Relaxed structures from a DFT study of these cases:
- TiBr4 adsorbed on a full inhibitor layer of butanethiol (bound by BuSH → C4H9S* + ½ H2; 6.1 per nm²) on bare Cu(111)
- the reaction TiBr4 → TiBr3* + Br* at a full inhibitor layer of butanethiol (bound by BuSH → C4H9S* + ½ H2; 6.1 per nm²) on bare Cu(111)
- the reaction [C4H9S]* + TiBr4 → Br* + [C4H9S]TiBr3 at a full inhibitor layer of butanethiol (bound by BuSH → C4H9S* + ½ H2; 6.1 per nm²) on bare Cu(111)
- TiBr4 adsorbed on a full inhibitor layer of butanethiol (bound by BuSH → C4H9S* + ½ H2; 6.1 per nm²), less one molecule per cell, on bare Cu(111)
- the reaction [C4H9S]* + TiBr4 → Br* + [C4H9S]TiBr3 at a full inhibitor layer of butanethiol (bound by BuSH → C4H9S* + ½ H2; 6.1 per nm²), less one molecule per cell, on bare Cu(111)

They can include metastable forms and reference structures, such as a clean host or a free molecule. Learned potentials proposed many of the starting structures, and made any amorphous part.

A slab (C32Cu108H72S8), relaxed in r2SCAN+rVV10 with the first 54 atoms held:
220
Lattice="13.0813 0 0 -6.5407 11.3288 0 0 0 27.5" pbc="T T F"
Cu 2.907 0 6
Cu 7.267 0 6
Cu 11.628 0 6
Cu 0.727 1.259 6
Cu 5.087 1.259 6
Cu 9.448 1.259 6
Cu -1.454 2.518 6
Cu 2.907 2.518 6
Cu 7.267 2.518 6
Cu 0.727 3.776 6
Cu 5.087 3.776 6
Cu 9.448 3.776 6
Cu -1.454 5.035 6
Cu 2.907 5.035 6
Cu 7.267 5.035 6
Cu -3.634 6.294 6
Cu 0.727 6.294 6
Cu 5.087 6.294 6
Cu -1.454 7.553 6
Cu 2.907 7.553 6
Cu 7.267 7.553 6
Cu -3.634 8.811 6
Cu 0.727 8.811 6
Cu 5.087 8.811 6
Cu -5.814 10.07 6
Cu -1.453 10.07 6
Cu 2.907 10.07 6
Cu 1.454 0 8.055
Cu 5.814 0 8.055
Cu 10.174 0 8.055
Cu -0.727 1.259 8.055
Cu 3.634 1.259 8.055
Cu 7.994 1.259 8.055
Cu 1.454 2.518 8.055
Cu 5.814 2.518 8.055
Cu 10.174 2.518 8.055
Cu -0.727 3.776 8.055
Cu 3.634 3.776 8.055
Cu 7.994 3.776 8.055
Cu -2.907 5.035 8.055
Cu 1.454 5.035 8.055
Cu 5.814 5.035 8.055
Cu -0.727 6.294 8.055
Cu 3.634 6.294 8.055
Cu 7.994 6.294 8.055
Cu -2.907 7.553 8.055
Cu 1.454 7.553 8.055
Cu 5.814 7.553 8.055
Cu -5.087 8.811 8.055
Cu -0.727 8.811 8.055
Cu 3.634 8.811 8.055
Cu -2.907 10.07 8.055
Cu 1.454 10.07 8.055
Cu 5.814 10.07 8.055
Cu 6.534 1.247 10.141
Cu 10.887 1.249 10.132
Cu 2.171 1.253 10.135
Cu -0.004 2.502 10.07
Cu 4.362 2.512 10.126
Cu 8.723 2.517 10.128
Cu 2.193 3.746 10.106
Cu 6.53 3.744 10.106
Cu 10.882 3.754 10.096
Cu -0.026 5.021 10.067
Cu 4.358 5.021 10.094
Cu 8.709 5.017 10.11
Cu -2.203 6.298 10.081
Cu 2.184 6.3 10.091
Cu 6.528 6.31 10.109
Cu 4.354 7.533 10.123
Cu 8.712 7.518 10.106
Cu -0.016 7.555 10.094
Cu -2.203 8.816 10.1
Cu 2.157 8.8 10.099
Cu 6.524 8.807 10.131
Cu -4.371 10.067 10.087
Cu -0.004 10.065 10.115
Cu 4.374 10.071 10.092
Cu -2.169 11.307 10.106
Cu 2.188 11.311 10.107
Cu 6.55 11.309 10.115
Cu -1.435 2.6 12.117
Cu 0.727 3.811 12.085
Cu 2.857 5.042 12.102
Cu 7.26 5.033 12.08
Cu -1.444 5.053 12.076
Cu 0.695 6.271 12.076
Cu -1.515 7.526 12.105
Cu -3.663 8.791 12.107
Cu 2.932 10.025 12.104
Cu -3.632 11.264 12.109
Cu 0.748 11.266 12.142
Cu 5.089 11.27 12.149
Cu 5.104 1.232 12.163
Cu 9.468 1.237 12.18
Cu 0.719 1.288 12.16
Cu 2.87 2.578 12.212
Cu 7.266 2.577 12.178
Cu 5.095 3.758 12.178
Cu 9.466 3.769 12.216
Cu -3.633 6.298 12.192
Cu 5.083 6.295 12.162
Cu 2.824 7.501 12.175
Cu 7.283 7.5 12.185
Cu 0.752 8.798 12.167
Cu 5.102 8.812 12.16
Cu -1.459 10.042 12.197
Cu -5.786 10.099 12.181
S 12.213 1.245 13.889
S 3.618 1.254 13.909
S 7.974 1.364 13.938
S 4.905 5.027 14.024
S 3.804 8.418 13.981
S -0.638 8.751 13.951
S 7.451 8.807 14.027
S 9.841 5.075 14.076
H -0.88 5.648 14.289
H 7.171 5.686 14.627
H -3.406 9.485 14.747
H 1.979 9.761 14.779
H 3.505 10.662 14.817
H -1.235 4.019 14.897
C -1.575 5.058 14.897
H 1.214 0.988 15.11
H 4.914 2.828 15.132
C 3.032 9.706 15.051
C 6.346 5.216 15.169
H -3.781 7.808 15.189
C -4.173 8.829 15.164
H 9.202 2.883 15.336
H 0.119 10.61 15.273
C 0.164 0.858 15.377
H 5.472 1.172 15.436
H 9.845 1.238 15.443
C 4.593 1.813 15.373
C 8.929 1.831 15.459
H 6.663 4.212 15.467
C -0.603 9.814 15.468
H -1.592 10.269 15.568
H 6.518 11.128 15.557
H 5.658 7.067 15.937
C -1.634 5.632 16.3
C 5.931 6.089 16.342
H -2.085 6.628 16.255
H 0.063 2.759 16.369
H 5.355 9.13 16.396
H 2.891 2.437 16.507
H 0.683 8.423 16.475
C -4.63 9.297 16.538
C 3.222 9.34 16.515
H -4.831 10.371 16.505
C -0.252 1.724 16.551
H 11.736 1.743 16.617
C 3.76 1.782 16.636
H -0.599 5.777 16.638
H 7.65 0.594 16.657
C 8.115 1.581 16.715
H 2.978 8.281 16.662
C -0.249 8.962 16.672
H 3.374 0.768 16.804
H 7.29 2.297 16.764
H 5.023 5.68 16.806
H -1.015 8.196 16.795
H 7.503 8.813 16.787
H 7.982 6.441 16.893
H 4.808 10.702 16.94
H 9.658 4.682 17.004
C 4.619 9.627 17.037
H 2.502 9.914 17.11
H -1.958 3.755 17.254
C -2.374 4.765 17.303
C 7.029 6.238 17.397
H -2.688 9.544 17.403
H 5.017 3.21 17.625
H -3.363 7.947 17.625
C -3.613 9.013 17.633
H 7.412 4.128 17.742
H 1.405 1.216 17.831
C 4.575 2.232 17.844
C 0.314 1.244 17.885
H 0.742 10.404 17.927
H 9.717 0.869 17.96
H 5.415 1.544 17.986
C 8.961 1.664 17.986
H 9.514 2.606 17.988
H 6.812 7.117 18.011
C -0.123 9.742 17.977
H -0.009 0.214 18.065
H -0.991 10.398 18.113
C 7.172 5.028 18.309
C 4.788 9.2 18.487
H 4.609 8.127 18.598
C -2.273 5.281 18.731
H -2.753 6.258 18.839
H 0.197 3.165 18.885
H 6.241 4.841 18.851
H 5.792 9.412 18.86
C -0.121 2.13 19.043
H 2.928 3.017 19.018
H 7.964 5.172 19.045
H -1.228 5.394 19.031
C -4.1 9.416 19.018
H -4.38 10.472 19.043
H -1.209 2.135 19.147
C 3.758 2.313 19.125
H 0.89 8.162 19.057
H 4.076 9.721 19.134
C 0.017 8.811 19.173
H 7.599 0.623 19.332
C 8.147 1.564 19.271
H 7.418 2.375 19.335
H -0.861 8.167 19.269
H -4.979 8.835 19.308
H 3.334 1.34 19.386
H 10.332 4.6 19.44
H -3.33 9.255 19.776
H 0.306 1.791 19.989
H 4.371 2.643 19.967
H 8.794 1.628 20.149
H 0.134 9.365 20.107

A slab (BrC28Cu108H63S7), relaxed in r2SCAN+rVV10 with the first 54 atoms held:
207
Lattice="13.0813 0 0 -6.5407 11.3288 0 0 0 30" pbc="T T F"
Cu 2.907 0 6
Cu 7.267 0 6
Cu 11.628 0 6
Cu 0.727 1.259 6
Cu 5.087 1.259 6
Cu 9.448 1.259 6
Cu -1.454 2.518 6
Cu 2.907 2.518 6
Cu 7.267 2.518 6
Cu 0.727 3.776 6
Cu 5.087 3.776 6
Cu 9.448 3.776 6
Cu -1.454 5.035 6
Cu 2.907 5.035 6
Cu 7.267 5.035 6
Cu -3.634 6.294 6
Cu 0.727 6.294 6
Cu 5.087 6.294 6
Cu -1.454 7.553 6
Cu 2.907 7.553 6
Cu 7.267 7.553 6
Cu -3.634 8.811 6
Cu 0.727 8.811 6
Cu 5.087 8.811 6
Cu -5.814 10.07 6
Cu -1.453 10.07 6
Cu 2.907 10.07 6
Cu 1.454 0 8.056
Cu 5.814 0 8.056
Cu 10.174 0 8.056
Cu -0.727 1.259 8.056
Cu 3.634 1.259 8.056
Cu 7.994 1.259 8.056
Cu 1.454 2.518 8.056
Cu 5.814 2.518 8.056
Cu 10.174 2.518 8.056
Cu -0.727 3.776 8.056
Cu 3.634 3.776 8.056
Cu 7.994 3.776 8.056
Cu -2.907 5.035 8.056
Cu 1.454 5.035 8.056
Cu 5.814 5.035 8.056
Cu -0.727 6.294 8.056
Cu 3.634 6.294 8.056
Cu 7.994 6.294 8.056
Cu -2.907 7.553 8.056
Cu 1.454 7.553 8.056
Cu 5.814 7.553 8.056
Cu -5.087 8.811 8.056
Cu -0.727 8.811 8.056
Cu 3.634 8.811 8.056
Cu -2.907 10.07 8.056
Cu 1.454 10.07 8.056
Cu 5.814 10.07 8.056
Cu 6.532 1.248 10.14
Cu 10.88 1.25 10.141
Cu 2.156 1.254 10.117
Cu -0.014 2.504 10.066
Cu 4.361 2.509 10.125
Cu 8.725 2.527 10.123
Cu 2.19 3.746 10.112
Cu 6.525 3.76 10.111
Cu 10.885 3.759 10.095
Cu -0.013 5.035 10.094
Cu 4.356 5.027 10.096
Cu 8.715 5.023 10.105
Cu -2.203 6.302 10.101
Cu 2.179 6.28 10.094
Cu 6.535 6.318 10.111
Cu -0.006 7.53 10.088
Cu 4.35 7.521 10.128
Cu -2.204 8.796 10.073
Cu 2.166 8.79 10.081
Cu 6.535 8.801 10.096
Cu -4.375 10.054 10.096
Cu -0.001 10.052 10.124
Cu 4.367 10.068 10.098
Cu -2.181 11.317 10.096
Cu 2.173 11.327 10.076
Cu 6.54 11.309 10.109
Cu 8.712 7.526 10.163
Cu -1.462 2.608 12.131
Cu 0.716 3.784 12.082
Cu 2.878 5.006 12.112
Cu -1.44 5.052 12.083
Cu 7.261 5.073 12.079
Cu -1.41 7.522 12.113
Cu 2.928 7.538 12.149
Cu 0.754 8.762 12.138
Cu 5.049 8.788 12.111
Cu -1.466 10.05 12.113
Cu 2.907 10.036 12.071
Cu -3.7 11.282 12.086
Cu 5.112 1.243 12.171
Cu 9.413 1.241 12.168
Cu 0.667 1.275 12.155
Cu 2.845 2.535 12.197
Cu 7.267 2.62 12.154
Cu 5.076 3.767 12.175
Cu 9.466 3.787 12.211
Cu 0.733 6.237 12.156
Cu -3.633 6.306 12.239
Cu 5.117 6.314 12.196
Cu 7.278 7.556 12.245
Cu -3.642 8.822 12.159
Cu 7.258 10.084 12.156
Cu 0.737 11.215 12.152
Cu 5.036 11.237 12.167
S 3.599 1.214 13.878
S 7.758 1.27 13.877
S 12.114 1.293 13.873
S -1.983 8.736 13.925
S 4.662 5.045 13.993
S 6.847 8.931 14.028
S 9.603 5.015 14.127
Br 1.607 7.345 14.256
H -1.229 5.868 14.449
H 0.102 9.706 14.695
H 6.743 4.135 14.868
H -1.358 4.167 14.942
C -1.842 5.148 14.998
C -0.906 9.676 15.111
H -1.296 10.696 15.129
H 0.835 0.473 15.235
H 9.593 2.071 15.213
H 7.13 6.48 15.216
H -4.29 9.813 15.164
C 0.15 1.316 15.344
H 0.728 2.243 15.29
C 5.932 4.729 15.299
H 9.316 0.33 15.437
C 8.83 1.308 15.384
H 5.181 2.11 15.408
H -4.414 8.065 15.361
C -4.981 8.999 15.394
C 4.097 2.001 15.471
H 3.64 2.993 15.471
C 6.446 6.005 15.921
H 5.414 4.123 16.042
H 5.612 6.7 16.072
H -0.552 7.983 16.348
C -2.018 5.607 16.438
H -2.7 6.465 16.462
C -0.924 9.004 16.466
H 11.853 0.279 16.622
H 7.084 0.98 16.587
C -0.693 1.235 16.604
C 7.986 1.6 16.611
H 11.616 2.007 16.558
H 7.646 2.641 16.576
H 4.154 0.202 16.651
H 2.611 1.031 16.681
C 3.692 1.193 16.686
C 7.43 9.196 16.741
H 6.868 10.132 16.743
H -1.047 5.978 16.789
H -1.955 8.924 16.829
H 6.697 8.405 16.914
H 9.692 4.043 16.975
H 7.821 4.875 17.125
H 0.953 9.829 17.11
C 7.148 5.728 17.25
H -1.725 3.747 17.437
C -2.495 4.522 17.389
H 7.79 6.576 17.5
C -0.068 9.726 17.498
H -0.448 10.743 17.644
H 0.669 2.354 17.843
H -3.982 8.325 17.789
H -3.968 10.073 17.76
H 0.887 0.618 17.925
C 8.743 1.343 17.911
C 0.124 1.402 17.881
H 9.678 1.909 17.904
H 5.178 2.135 17.923
C -4.628 9.207 17.876
H 9.027 0.285 17.958
C 4.108 1.901 17.975
H 3.589 2.864 18.041
H 5.554 4.598 18.216
C 6.187 5.468 18.404
H 5.527 6.326 18.558
H 0.378 7.994 18.721
C -2.77 5.041 18.793
H 9.533 5.807 18.785
C -0.047 8.994 18.834
C -0.731 1.344 19.14
C 7.927 1.718 19.141
H 7.634 2.771 19.108
H 4.349 0.112 19.18
H 11.771 0.417 19.176
C 3.826 1.072 19.221
H 7.012 1.123 19.205
H 11.642 2.174 19.177
H -1.871 5.488 19.225
H -1.06 8.88 19.231
H 2.759 0.858 19.322
H 6.724 5.285 19.338
C -5.277 9.225 19.253
H 7.198 8.329 19.408
H 7.147 10.09 19.369
H 9.981 4.241 19.461
H 0.547 9.529 19.578
H -0.117 1.391 20.042
H -4.529 9.266 20.048
H 4.149 1.59 20.126
H 8.493 1.556 20.061

A molecule (Br3C4H9STi), relaxed in r2SCAN+rVV10:
18
Br3C4H9STi
C 0.416 0.49 2.768
C 0.402 0.295 1.259
C -1.002 0.402 0.679
C -1.068 0.205 -0.828
S -0.699 -1.544 -1.291
H 0.018 1.469 3.044
H -0.194 -0.267 3.266
H 1.428 0.418 3.169
H 0.823 -0.682 1.005
H 1.045 1.039 0.778
H -1.666 -0.317 1.169
H -1.409 1.398 0.89
H -0.367 0.876 -1.332
H -2.063 0.406 -1.226
Ti 0.744 -1.134 -2.945
Br -0.31 0.232 -4.531
Br 2.638 -0.051 -2.082
Br 1.263 -3.233 -3.794
